Within DFT-r2SCAN, AlTaO$_4$ (aluminium tantalate) (#115) (at 12 GPa) (remark: doubtful) is found to have a mean electron effective mass of 0.88 m_e. PbGeO3 (R32) was studied in PBE+D3, where its mean electron effective mass equals 0.56 m_e. YSc$_2$AlN$_4$ (#8) ((100)-plane biaxial strain: +0.75%) was studied in DFT-r2SCAN, where its mean electron effective mass equals 0.31 m_e. monoclinic aluminium niobate (#12) ((100)-plane biaxial strain: +3%) was studied in optB86b-vdW (remark: doubtful), where its mean electron effective mass equals 1.34 m_e. NaAgS (#139) was studied in LAK, where its mean electron effective mass equals 0.46 m_e. A two-dimensional structure of GeSnSe$_4$ (+0.8% in-plane biaxial strain) was studied in DFT (LDA) (remark: doubtful: the gap is so narrow that the bands may be inverted), where its mean electron effective mass equals 0.40 m_e. Ge$_2$As$_2$Te$_5$ (#164) (at 0.5 GPa) was studied in rev-vdW-DF2 (remark: doubtful: the gap is so narrow that the bands may be inverted), where its mean electron effective mass equals 0.08 m_e. Within DFT-PBEsol, Ba$_2$MgCl$_4$I$_2$ (#139) (at 1.5 GPa) is found to have a mean electron effective mass of 0.60 m_e. Within DFT-r2SCAN, Cu$_3$NbTe$_2$S$_2$ (#35) is found to have a mean electron effective mass of 0.97 m_e. Li2TaNbO6 (C2) (+1% uniaxial strain along [001]) was studied in DFT-PBEsol, where its mean electron effective mass equals 1.94 m_e. When unstrained InGaZnO4 (amorphous) is measured, the electron mass is 0.34 m_e. InGaZnO4 (R3m) (-1.2% uniaxial strain along [0001]) was studied in DFT-PBEsol (remark: doubtful: the differences between the cells may be largely numerical noise or rounding), where its mean electron effective mass equals 0.19 m_e. Within DFT-PBE, Pb$_2$SeTe (#166) is found to have a mean electron effective mass of 0.13 m_e. GaAlBN3 (P3m1) (at 5 GPa) was studied in DFT-PBEsol, where its mean electron effective mass equals 0.40 m_e. Ga$_2$AlAs$_3$ (#8) was studied in AM05, where its mean electron effective mass equals 0.03 m_e. Within PW91, AgSrAsS3 (Cc) is found to have a mean electron effective mass of 0.68 m_e. Within DFT-PBE, ScGe2NbO8 (I-4) (+2% uniaxial strain along [001]) (remark: doubtful) is found to have a mean electron effective mass of 1.77 m_e.